formula; symmetry; system; functional; result; expt.
K2GeAs2; Ibam, #72; -; G0W0 from r²SCAN (with r²SCAN's spin-orbit coupling added); "computed min. direct gap (G0W0, incl. SOC) 2.09 eV; computed difference between the direct and fundamental band gaps (G0W0+SOC) 0.12 eV"; -
Ta4CoBe; P4/mcc; (111) surface, no spin; r²SCAN; surface energy γ 3.0 J/m²; -
Ti3NbAl2; P-3m1, #164; (01-12) slab; r²SCAN; vacuum work function 4.0 eV; -
yttrium pentaphosphide; P2_1/m, #11; -; r²SCAN; r2SCAN electronic dielectric constant 11.35; -
Sr4Bi2O; I4mm, #107; N_O; the study of a defect (r²SCAN+rVV10, against HSE06's band edges); mid-gap defect formation energy in the most favourable chemical-potential limit -0.14 eV; -
Cu2Mn(AsO4)2; P-1, #2; -; r²SCAN+U; "crystallographic density D_x 4.87 g cm⁻³; energy above the convex hull of competing phases 32 meV atom⁻¹"; -
HfZr2N; C222_1, #20; -; r²SCAN+rVV10; "weighted surface energy of the Wulff shape 2.30 J/m²; flatness of the crystal's equilibrium form 1.035; elongation of the Wulff polyhedron 1.07; sphericity of the Wulff shape 0.96; nanoparticle formation energy (size 5 nm) -0.758 eV/atom"; -
Sr2Ge; Fm-3m; -; HSE; "computed E_g^dir 0.76 eV; bandgap calculated with spin–orbit coupling (SOC) 0.75 eV"; -
Janus SnSeS; P3m1; -; HSE; computed E_g^dir 2.19 eV; -
δ-tantalum nitride; Fm-3m, #225; -; r²SCAN; "crystallographic density D_x 15.24 g cm⁻³; cohesive energy of the solid 7.33 eV/atom; total DOS at the Fermi energy 0.365 per eV per atom"; "density = 15.6 g/cm³ (δ, fcc); TaN (hexagonal, P-62m): cohesive energy = 7.8 eV per atom (atomization enthalpy at 298 K, thermochemical cycle)"
TiFe6Ge6; P6/mmm, #191; -; r²SCAN; "shear modulus G 90 GPa; modulus of elasticity 222 GPa"; -
Li2IrAl; F-43m, #216; -; r²SCAN; formation enthalpy -0.5 eV/atom; -
ScPt2B; P6_222, #180; (11-23) slab; r²SCAN; surface energy γ 2.0 J/m²; -
Ba2Si5N8; Pmn2_1, #31; S_i; r²SCAN, against HSE06's band edges; "E_C − E_D 2.81 eV; acceptor level position above E_v 2.86 eV; deepest defect level measured from the nearest band edge 1.32 eV"; -
Zr6TiN8; Fm-3m; -; r²SCAN; "crystallographic density D_x 6.37 g cm⁻³; cohesive energy of the solid 7.03 eV/atom; total DOS at the Fermi energy 0.244 per eV per atom"; -
AgCuInGaTe4; I-4; -; HSE; computed electronic band gap 1.1 eV; -
CsTaI6; C2/c, #15; (11-1) slab; the study of adsorption in HSE06 (starting from r²SCAN+rVV10's structures); HSE06 adsorption energy of CO -0.06 eV; -
orthorhombic iodine; -; -; r²SCAN+rVV10; computed electronic band gap 1.1 eV; band gap = 1.3 eV
BaCd3Ga; I4mm, #107; -; r²SCAN+rVV10; "elongation of the Wulff polyhedron 1; flatness of the crystal's equilibrium form 1.03; fraction of the Wulff shape covered by the predominant {hkl} family 37 %; weighted surface energy of the Wulff shape 0.84 J/m²; nanoparticle formation energy (size 5 nm) -0.187 eV/atom; sphericity of the Wulff shape 0.96"; -
orthorhombic GdMn2O5; -; -; r²SCAN; "largest atom-resolved magnetic moment 6.88 μB; magnetization 0.00 T; ferromagnetic stabilization energy relative to the lowest competing magnetic order -21 meV per magnetic atom"; -
KLiS; P6_3/mmc, #194; -; r²SCAN; bulk modulus 30 GPa; -
rock-salt nickel(II) oxide; -; -; r²SCANh; computed electronic band gap 4.0 eV; band gap = 3.7 eV (rock salt)
Th4SiS3; I4/mmm, #139; -; r²SCAN+rVV10; bulk modulus 116 GPa; -
GeSb2Se4; R3m; -; r²SCAN+D4; bulk modulus 33 GPa; -